First-principles data

When Ni₂Se₄W in I4̄2m is calculated with r2SCAN+rVV10, the mean Bader basin volume (Ni) is 13.6 Å³, the mean Bader basin volume (W) is 16.1 Å³ and the mean Bader basin volume (Se) is 28.7 Å³. When Rb₃Te₂Tl in Ibam is calculated with r2SCAN+rVV10, the mean Bader basin volume (Rb) is 32.1 Å³, the mean Bader basin volume (Tl) is 36.2 Å³ and the mean Bader basin volume (Te) is 61.5 Å³. We ran r²SCAN on Gd₃NbO₇ in Pnma and found that its mean Bader basin volume (Gd) is 14.7 Å³, its mean Bader basin volume (Nb) is 8.8 Å³ and its mean Bader basin volume (O) is 14.0 Å³. When Al₅CuSc in P4/mmm is calculated with r²SCAN, the mean Bader basin volume (Sc) is 11.5 Å³, the mean Bader basin volume (Cu) is 26.3 Å³ and the mean Bader basin volume (Al) is 15.6 Å³. We ran r²SCAN on MnRhZn₂ in Fm3̄m and found that its mean Bader basin volume (Mn) is 11.7 Å³, its mean Bader basin volume (Rh) is 18.3 Å³ and its mean Bader basin volume (Zn) is 12.2 Å³. We ran r²SCAN on BaLaInO4 in P21/c and found that its mean Bader basin volume (Ba) is 24.6 Å³, its mean Bader basin volume (La) is 19.1 Å³, its mean Bader basin volume (In) is 11.3 Å³ and its mean Bader basin volume (O) is 14.8 Å³. We ran r²SCAN on Cu₂Fe₃Pd₆ in C2/m and found that its mean Bader basin volume (Fe) is 11.1 Å³, its mean Bader basin volume (Pd) is 15.8 Å³ and its mean Bader basin volume (Cu) is 11.5 Å³. We ran r²SCAN on ScZrZnIn in Pmmm and found that its mean Bader basin volume (Sc) is 12.6 Å³, its mean Bader basin volume (Zr) is 19.0 Å³, its mean Bader basin volume (Zn) is 22.1 Å³ and its mean Bader basin volume (In) is 27.6 Å³. We ran r²SCAN on Nb₅Ta₂V in I4/mmm and found that its mean Bader basin volume (Ta) is 18.9 Å³, its mean Bader basin volume (Nb) is 17.8 Å³ and its mean Bader basin volume (V) is 14.0 Å³. We ran r²SCAN on CaGe₃Pt in I4mm and found that its mean Bader basin volume (Ca) is 14.3 Å³, its mean Bader basin volume (Pt) is 25.7 Å³ and its mean Bader basin volume (Ge) is 19.7 Å³. We ran r²SCAN on O₆SrTeTi in P312 and found that its mean Bader basin volume (Sr) is 17.7 Å³, its mean Bader basin volume (Ti) is 6.9 Å³, its mean Bader basin volume (Te) is 8.5 Å³ and its mean Bader basin volume (O) is 15.4 Å³. When BaMgSn₃ in I4mm is calculated with r²SCAN, the mean Bader basin volume (Ba) is 30.7 Å³, the mean Bader basin volume (Mg) is 8.4 Å³ and the mean Bader basin volume (Sn) is 38.8 Å³. When CoScSi₂ in Immm is calculated with r²SCAN, the mean Bader basin volume (Sc) is 10.6 Å³, the mean Bader basin volume (Co) is 15.1 Å³ and the mean Bader basin volume (Si) is 16.2 Å³. We ran r²SCAN on Rh₂SnY₅ in I4/mcm and found that its mean Bader basin volume (Y) is 18.9 Å³, its mean Bader basin volume (Rh) is 32.0 Å³ and its mean Bader basin volume (Sn) is 44.5 Å³. We ran r2SCAN+rVV10 on As₃La₈Se₄ in C2/m and found that its mean Bader basin volume (La) is 26.3 Å³, its mean Bader basin volume (As) is 35.4 Å³ and its mean Bader basin volume (Se) is 33.0 Å³. We ran r²SCAN on Nd2Zr2O7 in Fd-3m and found that its mean Bader basin volume (Nd) is 16.4 Å³, its mean Bader basin volume (Zr) is 10.1 Å³ and its mean Bader basin volume (O) is 14.3 Å³. We ran r²SCAN on AlCuSe₃Sr in P2₁/m and found that its mean Bader basin volume (Sr) is 19.2 Å³, its mean Bader basin volume (Cu) is 12.9 Å³, its mean Bader basin volume (Al) is 5.9 Å³ and its mean Bader basin volume (Se) is 31.9 Å³. When O₁₂Rb₄SrU₃ in Im3̄m is calculated with r²SCAN, the mean Bader basin volume (Rb) is 23.3 Å³, the mean Bader basin volume (Sr) is 16.5 Å³, the mean Bader basin volume (U) is 14.3 Å³ and the mean Bader basin volume (O) is 15.4 Å³. We ran r²SCAN on AgLaPt in Pmma and found that its mean Bader basin volume (La) is 21.8 Å³, its mean Bader basin volume (Pt) is 24.7 Å³ and its mean Bader basin volume (Ag) is 25.6 Å³. When Sc6PdAg5 in Cmmm is calculated with r²SCAN, the mean Bader basin volume (Sc) is 11.9 Å³, the mean Bader basin volume (Pd) is 28.1 Å³ and the mean Bader basin volume (Ag) is 27.0 Å³. We ran r2SCAN+rVV10 on GeLaSY in R3m and found that its mean Bader basin volume (La) is 22.7 Å³, its mean Bader basin volume (Y) is 16.3 Å³, its mean Bader basin volume (Ge) is 34.1 Å³ and its mean Bader basin volume (S) is 29.8 Å³. When BaGaON in Pca21 is calculated with r²SCAN, the mean Bader basin volume (Ba) is 24.4 Å³, the mean Bader basin volume (Ga) is 9.1 Å³, the mean Bader basin volume (O) is 16.6 Å³ and the mean Bader basin volume (N) is 14.6 Å³. We ran r²SCAN on LaMgAuSi2 in I-4m2 and found that its mean Bader basin volume (La) is 22.2 Å³, its mean Bader basin volume (Mg) is 5.9 Å³, its mean Bader basin volume (Au) is 26.4 Å³ and its mean Bader basin volume (Si) is 22.6 Å³. We ran r2SCAN+U on NiO₆Sr₂Te in I4/m and found that its mean Bader basin volume (Sr) is 15.7 Å³, its mean Bader basin volume (Ni) is 8.6 Å³, its mean Bader basin volume (Te) is 8.1 Å³ and its mean Bader basin volume (O) is 12.7 Å³.